DFT results

* manganese sulfide (R-3m, rhombohedral), neutral H interstitial, 28-atom cell: LDA net spin moment of the cell 1 μB, largest spin moment on one atom 3.978 μB
* MgZnO2 (P4/mmm), (110) surface, 8.4 Å film: HSE06@PBE electron affinity 2.65 eV
* LaY5Nb2O14 (C2/m, monoclinic): rSCAN (remark: doubtful: it includes the strain energy of another functional's geometry) energy of formation -3.71 eV/atom
* RbKSn8P6O24 (R3, rhombohedral): GGA-PBEsol hole mass (harmonic mean over directions) 2.801 m_e, energy of mixing from KSn4P3O12 and RbSn4P3O12 in the R3c structure 0.106 meV/atom
* ZrTi3Si8 (Amm2), neutral Zr-on-Ti antisite (site 1 of 2), 36-atom cell, from the pure elements: r²SCAN defect formation energy -0.26 eV
* B2 NiMn (Pm-3m), (110) surface, 8.1 Å film: revPBE calculated band gap 0.00 eV; vs experimental value: bulk NiMn (L1_0, P4/mmm): band gap 0 eV (a metal, no gap)
* Sb2Te3 (R-3m), sheet, 1 layer: r2SCAN+D4 (remark: doubtful: it includes the strain energy of another functional's geometry) energy of formation -0.08 eV/atom
* LiIn2 (P-3m1): rSCAN density of states within about 0.4 eV of the Fermi level 0.320 states/eV per atom
* SnMgO2 (Aem2, orthorhombic), 2D slab, 1 layer: GLLB-SC calculated smallest direct gap 3.776 eV
* ordered Mg0.25Zn0.75O(11-20) surface (P3m1, trigonal), 6.5 Å film: PBE+D3 electron affinity 4.14 eV
* In3GaAl4 (Pm): LDA density of states within about 0.4 eV of the Fermi level 0.399 states/eV per atom
* Mg2TiSnO6 (R3, rhombohedral): rigid-ion Morse (force field) shear modulus (Hill average) 73.76 GPa, Young's modulus (Hill average) 191.1 GPa, highest zone-centre vibration of the computed cell 772.4 cm⁻¹, energy of mixing from MgSnO3 and MgTiO3 in the R-3 structure 1.548 meV/atom, Poisson's ratio (Hill average) 0.296, longitudinal speed of sound in a polycrystal 7.358 km/s
* RuCoAl2 (P4/mmm, tetragonal), neutral Al on the Co site, 32-atom cell: r²SCAN density of states within about 0.4 eV of the Fermi level 0.462 states/eV per atom
* TiAgAl2 (P4/mmm), (110) surface, 10.2 Å film: GGA-PBEsol work function 4.36 eV
* InGaO3 (Cm, monoclinic): GGA-PBE mean distance from Ga to its 4 nearest neighbours 1.958 Å
* NaLiTaNbO6 (R3, rhombohedral): SevenNet-0 (machine-learned potential) bulk modulus 97 GPa
* PdAu(10-10) surface (R-3m, rhombohedral), 5.7 Å film: GGA-PBE density of states within about 0.2 eV of the Fermi level 0.990 states/eV per atom
* ordered PdGe0.5Si0.5(100) surface (Pmn21, orthorhombic), 3.4 Å film: GGA-PBE work function 4.57 eV
* 1T-HfSe2 (P-3m1), Nb substituting for Hf, 1 in 9: LDA (remark: doubtful) net spin moment of the cell 0.092 μB, largest spin moment on one atom 0.039 μB
* TiIn(110) surface (P4/mmm, tetragonal), 10.5 Å film: GGA-PBE work function 4.08 eV
* Bi2OS2 (P4/nmm): PBE+D3(BJ) volume 21.6 Å³/atom
* gallium phosphide(110) surface, 3.8 Å film: GGA-PBE (remark: doubtful: it includes the strain energy of another functional's geometry) surface energy 0.62 J/m2; vs experimental value: surface energy 1.9 J/m² (zinc-blende, (110) face)
* GeSiN2O (Cm, monoclinic): HSE06 calculated band gap 5.13 eV
* LaIn6 (P4/nbm, tetragonal): LDA density of states within about 0.4 eV of the Fermi level 0.250 states/eV per atom
* In5GaSe6 (Cm, monoclinic): PBE+D3(BJ) energy of formation -0.48 eV/atom
* ordered Sc0.5In0.5N (Pmmn, orthorhombic): HSEsol calculated band gap 2.91 eV
* SnSi2(100) surface (C2/m, monoclinic), 18.5 Å film, hydrogen-capped: revPBE calculated band gap 0.49 eV
* Zn2Sn3O8 (P63mc, hexagonal), neutral Sn monovacancy, 26-atom cell, from the pure elements: GGA-PBEsol defect formation energy 10.16 eV
* ordered Hf0.6Zr0.4N (C2/m, monoclinic): PET-MAD-S 1.6 (machine-learned potential) energy of formation -1.95 eV/atom
* Pt2PdNiSi4 (Pm, monoclinic), Cu substitutional on Ni, 1 in 4: RPBE density of states within about 0.4 eV of the Fermi level 0.294 states/eV per atom
* Sc2GaN3(010) surface (Immm, orthorhombic), 6.7 Å film: GGA-PBEsol ionization energy 4.10 eV
* Rb2ZnNiCl6 (P-3m1, trigonal): MACE-MPA-0+D3(BJ) (machine-learned potential) shear modulus (Hill average) 7.83 GPa, Young's modulus (Hill average) 20.78 GPa, highest zone-centre vibration of the computed cell 264.2 cm⁻¹, energy of mixing from RbNiCl3 and RbZnCl3 in the P63/mmc structure -3.130 meV/atom, Poisson's ratio (Hill average) 0.326